Computed values

## Cu (Fm-3m), cleavage through a sheet of S on Cu sites in the (111) plane, 6.03 S per nm² or 1 per 3 primitive cells of the plane, neutral cell, cut between atomic planes 2.06 Å apart, with S on the relaxed surface after cleaving
r2SCAN results
work function Φ (of the face with S): 5.2 eV

## bilayer of GaSe-type Ga2SSe (S-Ga-Ga-Se from the bottom) midway between AbbA BccB and AbbA CaaC stacking, sites lettered from the bottom, anions in capitals
r2SCAN+rVV10 results
remark: not checked against measurements
relative stacking energy (AbbA BccB set to zero): 14.33 meV per unit cell
interlayer separation measured between the facing planes of atoms: 3.361 angstrom
Δφ (electrostatic potential in vacuum, above minus below): 431.0 mV

## gaseous PtHCl2F(CO)
ωB97X-D3(BJ) results
remark: a species has a lower, rearranged form
electric dipole magnitude: 4.61 D

## indium gallium oxide (amorphous, 1 In per 1 Ga), In atom (bonded to 5 O at 2.08 to 2.17 Å), defect-free, quenched sample 8
LAK on r2SCAN geometries results
remark: such values missed their lab check, which had only other elements; a learned potential made the glass
¹¹⁵In C_Q: 170 MHz

## SiCl₂N(CH₃)₂* → N(CH₃)₂* + SiCl₂* on the Si-terminated HfSi(210) surface (b < c < a)
harmonic transition-state theory on rev-vdW-DF2 results
remark: this method missed its lab check on barriers
200 °C forward rate constant, log10(k/s⁻¹): 6.3
300 °C forward rate constant, log10(k/s⁻¹): 7.6
400 °C forward rate constant, log10(k/s⁻¹): 8.5
common logarithm of the rate constant of the back reaction in s⁻¹ per site, at 300 °C and unit coverages: 8.9

## isolated Ta adatom at the A-type step (square microfacet) of Hf(0001)
transition-state theory on PBEsol results
remark: the same calculation in r2SCAN+rVV10 missed its lab check on barriers; functionals disagree on its spin
intralayer hop rate per path on the terrace, 25 °C: 3.4e+09 s⁻¹
intralayer hop rate per path on the terrace, 100 °C: 1.1e+10 s⁻¹
intralayer hop rate per path on the terrace, 250 °C: 4.2e+10 s⁻¹

## interstitially incorporated O close to where an amorphous HfO₂ film meets a single layer of WS₂, 0.3 Å into the monolayer WS2 from interface 1, bonded to 3 Hf at charge +1, bonded to 3 Hf at charge -2
r2SCAN+rVV10 results
remark: one site in one model; includes a wider rearrangement of the stack; the defect moves or rebonds away from this site; not converged with the cell's size; its depth differs with its charge; the same calculation in HSE06 missed its lab check
0/-2 transition energy above the valence-band top of single-layer WS₂: 0.94 eV

## amorphous indium gallium zinc oxide with an atomic ratio of In:Ga:Zn = 2:1:3, Zn atom (bonded to 4 O at 1.92 to 2.32 Å), defect-free, quenched sample 6
LAK on r2SCAN geometries results
remark: such values missed their lab check; a learned potential made the glass
⁶⁷Zn quadrupole coupling constant (C_Q): 34.3 MHz

## acetic acid adsorbed on bare amorphous Al2O3, coverage 0.90 per nm², reacted: split into C2H3O2 (on Al) and H (on O), 1 O-H bond opened
HSE06-D3//r2SCAN+rVV10 results
remark: not checked against measurements; one small patch, and a learned potential made the glass; other products may be lower
adsorption energy with surface reaction, referenced to the gas-phase molecule (exothermic negative): -2.44 eV

## amorphous indium gallium zinc oxide with an atomic ratio of In:Ga:Zn = 2:1:2, In atom (bonded to 4 O; 2.99 Å from the defect) at interstitial H (charge -1; as H on metal; nearest metals Zn at 1.6 Å, Ga at 2.9 Å, In at 3.0 Å, Zn at 3.0 Å and In at 3.5 Å)
r2SCAN results
remark: such values missed their lab check, which had only other elements; a learned potential made the glass; usually not the lowest form at this charge
¹¹⁵In C_Q: -310 MHz
EFG tensor asymmetry: 0.20

## ordered Sc₀.₁₂₅Al₀.₈₇₅N (Cm), palladium at an interstitial site, an ordered alloy
HSE06 results
nearest-neighbour Pd–N distance, charge state +4: 1.98 angstrom
nearest-neighbour Pd–N distance, charge state +3: 2.05 angstrom
nearest-neighbour Pd–N distance, charge state +2: 2.12 angstrom
nearest-neighbour Pd–N distance, charge state +1: 2.00 angstrom
nearest-neighbour Pd–N distance, charge state 0: 1.98 angstrom
nearest-neighbour Pd–N distance, charge state -2: 2.13 angstrom

## Co(0001) (clean), band of the antisymmetric Co-O stretch of O bonded to three Co (2 modes per cell) at the reacting site after the step MoO2Cl2 → MoOCl2* + O*, 0.8 nm² cell
PBEsol results
remark: such values missed their lab check in r2SCAN+rVV10; the product may have lower forms
ω_harm (intensity-weighted mean): 448 cm^-1

## clean GaAs(110) surface, surface As atom (bonded to 3 Ga, and to Mg of the adsorbate; 0.2 Å below the adsorbate-free surface's top heavy atom) beside intact adsorbed MgCp2, coverage 0.74 per nm²
HSE06 ΔSCF on r2SCAN+rVV10 geometries results
remark: its lab check passed, but had no case like this; partly dissociated, with a bond stretched by over 18%
As 3d5/2 binding energy shift relative to the substrate peak: -0.17 eV

## wurtzite gallium nitride, boron–vacancy complex (B_Ga–V_Ga), charge -2, C1 symmetry, local vibrational mode: the 5th highest of 5 found about its light atoms, mostly of atoms other than the defect's B, in a phonon gap
r2SCAN results
remark: the defect has a further local mode, which wasn't calculated
fraction of the mode's kinetic energy on one N atom 1.59 Å from the defect B atom: 0.53
fractional contribution of the defect's boron atom to the kinetic energy of the mode: 0.10
fraction of the mode's kinetic energy on a nearby Ga atom: 0.07
fraction of the mode's kinetic energy on one N atom 1.66 Å from the defect B atom: 0.07

## dissociation of adsorbed H₂O₂ into 2 OH* on Mo(110) precovered with 2.3 EtCp nm⁻², 1.75 nm² cell
harmonic transition-state theory on r2SCAN+rVV10//rev-vdW-DF2 results
remark: the same calculation in rev-vdW-DF2 missed its lab check on clean surfaces' barriers; any barrier to entering the layer is left out; no saddle, as the path falls straight to the products
log10(reaction probability per collision from the gas) at 300 °C, site blocking by the layer ignored: 0.0

## interstitial O in the Si₄O₅N₂/Si(001) interface region, 2.7 Å into the amorphous Si4O5N2 from interface 1, bonded to 1 N + 1 Si at charge 0, bonded to 2 Si at charge -2
HISS results
remark: one site in one model; shallow levels aren't counted
q(EF = E_VBM), Si: 0.00 e
stable charge state at the Si CBM: -2 e

## 4H-silicon carbide, iron substituting for silicon, 4H polytype, hexagonal (h) Si site, charge +2, 2 unpaired electrons, no free-carrier scattering, averaged over directions
r2SCAN + T-matrix and Boltzmann transport results
remark: this method missed its lab check on dopants that give free carriers; the defect's scattering is probably a little low; leaves out scattering by the defect's spin or reorientation
κ_lat(300 K) at a defect concentration of 1×10¹⁷ cm⁻³: 428 W/m-K
phonon thermal conductivity at room temperature and a defect density of 1 × 10¹⁸ cm⁻³: 421 W/m-K
300 K lattice thermal conductivity at a defect density of 1E19 cm-3: 371 W/m-K
κph (T = 300 K, N_def = 1 × 10²⁰ cm⁻³): 230 W/m-K
lattice thermal conductivity κL (300 K, 1e21 defects/cm³): 103 W/m-K

## cubic yttria (Ia3̄), tungsten diffusing interstitially, path: the lowest for long-range travel, charge +2
r2SCAN results
remark: not checked against measurements
Em: 2.42 eV
activation volume for migration (positive when the barrier increases with pressure): 5.3 Å³

## disilicon dinitride oxide (Si₂N₂O), recoiling N atom, sinoite structure, axes c < b < a, bonded to 3 Si, 200-atom cell at 0 K, kicked about 3° off [001], 63° from pointing at a bonded neighbour, on a line that passes 0.2 Å from the N atom 4.8 Å ahead
r2SCAN molecular dynamics results
maximum displacement of the primary knock-on atom after a recoil of 35.7 eV: 2.16 angstrom
maximum displacement of the primary knock-on atom after a recoil of 42.8 eV: 2.23 angstrom
maximum displacement of the primary knock-on atom after a recoil of 51.4 eV: 2.40 angstrom
maximum displacement of the primary knock-on atom after a recoil of 56.3 eV: 3.02 angstrom
maximum displacement of the primary knock-on atom after a recoil of 61.6 eV: 3.80 angstrom

## regular Si–O bond, near-interface, SiO₂ on Al₀.₂₅Ga₀.₇₅N polar faces, 1.6 Å into the amorphous SiO2 from interface 1, the metal face, (0001), of Al0.25Ga0.75N against SiO2, total charge 0, reaction: Si-O + H2O → Si-OH + H-O
HSE06 results
remark: one path at one site in one model; the molecule starts bonded to another atom; may include a change elsewhere in the stack; not checked against measurements
activation energy of the forward reaction: 1.95 eV
energy of the final state relative to the initial state: -1.12 eV

## amorphous HfO2 on amorphous In3GaZn2O8, O atom (bonded to 3 Hf at 2.06 to 2.18 Å; 2.5 Å from the defect's centre; 0.8 Å into the amorphous HfO2 from the interface) at N on O's site with added H (charge 0; 0.9 Å into the amorphous In3GaZn2O8 from the interface) in a stack
r2SCAN ΔSCF on HSE06 geometries results
remark: atoms' shifts narrowly missed their lab check; one small model of the interface
O 1s binding energy shift with respect to the same atom without the defect: -0.03 eV

## amorphous SiO₂ film on amorphous InGaZnO₄, O atom (bonded to 1 N at 1.47 Å, 1 Ga at 1.93 Å and 1 In at 2.25 Å; bonded to the added N; 1.6 Å into the amorphous InGaZnO4 from the interface) at an O vacancy with added N (charge +1; 0.3 Å into the amorphous InGaZnO4 from the interface) in a stack
HSE06 ΔSCF results
remark: atoms' shifts narrowly missed their lab check; one small model of the interface; includes a wider rearrangement of the stack
O 1s XPS peak shift toward higher binding energy from the average position inside the amorphous InGaZnO₄ before the defect is introduced: 1.58 eV

## dissociation of adsorbed Rh(cyclo[CCHCHCHCH])(CO)₂ into Rh(CO)₂* and cyclo[CCHCHCHCH]* on Rh(100)
harmonic transition-state theory on optB88-vdW//rev-vdW-DF2 results
remark: the same calculation in rev-vdW-DF2 missed its lab check on barriers; an adsorbate's ring lies on the surface, and has nearly left its metal
200 °C forward rate constant, log10(k/s⁻¹): 5.8
300 °C forward rate constant, log10(k/s⁻¹): 6.9
400 °C forward rate constant, log10(k/s⁻¹): 7.8

## fluorite calcium fluoride, vacancy–vacancy complex (V_F–V_F), in its lowest form at each charge
r2SCAN results
remark: not checked against measurements
trace of the relaxation volume tensor for q = +1, EF at the VBM: 1.8 Å³
relaxation volume in charge state +1 with the Fermi level at the conduction band minimum: 12.6 Å³